When CH3CCH2N(CH3)CH3 on Ni/Si-terminated NiSi(111) is calculated with rev-vdW-DF2, the minimum adsorbate–surface C–Si distance is 1.97 Å, the minimum adsorbate–surface N–Si distance is 1.99 Å, the length of the longest C-C bond within the adsorbed species is 1.55 Å and the longest intra-adsorbate C-N bond length is 1.51 Å.

When the CH2/CoSi2(111) adsorption system, bare substrate with Si-Co-Si trilayer termination (coverage 0.91 per nm², intact) is calculated with rev-vdW-DF2, the shortest C-Si bond length between adsorbate and surface is 1.84 Å.

When chd adsorbed on Si-terminated tetragonal MoSi2(112) (chd: 1,3-cyclohexadiene) is calculated with rev-vdW-DF2, the minimum adsorbate–surface C–Si distance is 1.98 Å and the length of the longest C-C bond within the adsorbed species is 1.55 Å.

We ran rev-vdW-DF2 on adsorbed CHCHC on Si-terminated C54-TiSi2(111) and found that its minimum adsorbate–surface C–Si distance is 1.83 Å, its minimum adsorbate–surface C–Ti distance is 2.30 Å, its length of the longest C-C bond within the adsorbed species is 1.44 Å and its adsorbate C–H bond length is 1.10 Å.

When CH2CHCHC on Co/Si-terminated CoSi(100) is calculated with rev-vdW-DF2, the minimum adsorbate–surface C–Si distance is 1.81 Å, the minimum adsorbate–surface C–Co distance is 2.03 Å, the length of the longest C-C bond within the adsorbed species is 1.44 Å and the longest intra-adsorbate C-H bond length is 1.10 Å.